formula  space group  system  functional  remark  result
MnCoS2  P-4m2  sheet, 1 layer  r²SCAN+D3(BJ)  -  density of states within about 0.2 eV of the Fermi energy 0.557 states/eV per atom
Co3PdNi2  P4/mmm  (101) surface, 7.3 Å film  DFT-r2SCAN  -  density of states within about 0.2 eV of the Fermi energy 0.904 states/eV per atom; degree of spin polarisation around EF -67.74 %; highest spin magnetic moment among all atomic sites 2.072 μ_B
(11-20) SrAu6Ge surface  R-3m  13.7 Å film  DFT-r2SCAN  -  density of states within about 0.2 eV of the Fermi energy 0.273 states/eV per atom
MnCo4  I4/m  -  DFT-r2SCAN  -  density of states within about 0.2 eV of the Fermi energy 0.673 states/eV per atom; degree of spin polarisation around EF -57.76 %; highest spin magnetic moment among all atomic sites 3.490 μ_B
CaYAuSn  F-43m  (110) surface, 7.8 Å film  DFT-HSE06  doubtful  density of states within about 0.2 eV of the Fermi energy 0.167 states/eV per atom
NdRh2P2  P4/nmm  -  DFT-r2SCAN  -  density of states within about 0.2 eV of the Fermi energy 0.529 states/eV per atom; degree of spin polarisation around EF 4.88 %; highest spin magnetic moment among all atomic sites 3.127 μ_B
TiNi2Al  Fm-3m  (110) surface, 8.2 Å film  DFT (LDA)  -  density of states within about 0.2 eV of the Fermi energy 0.731 states/eV per atom
MgZrPdZn  F-43m  -  DFT-PBEsol  -  density of states within about 0.2 eV of the Fermi energy 0.504 states/eV per atom; ⟨vF⟩ 3.851 10⁵ m/s; arithmetic mean of the Voigt and Reuss shear moduli 45.02 GPa; E_VRH 119.4 GPa; elastic tensor component C11 147.9 GPa; elastic tensor component C12 97.57 GPa
Ca2CuO3  Immm  (100) surface, 4.8 Å film  DFT-HSE06  -  density of states within about 0.2 eV of the Fermi energy 0.253 states/eV per atom
(11-20) Y3Se2 surface  R-3c  13.7 Å film  DFT-HSE06  -  density of states within about 0.2 eV of the Fermi energy 0.569 states/eV per atom
SrRhZnIn  R3m  (11-20) surface, 4.4 Å film  DFT-HSE06  -  density of states within about 0.2 eV of the Fermi energy 0.503 states/eV per atom
(100) Pd4Au3Sn surface  I4/mmm  6.3 Å film  rev-vdW-DF2  -  density of states within about 0.2 eV of the Fermi energy 0.366 states/eV per atom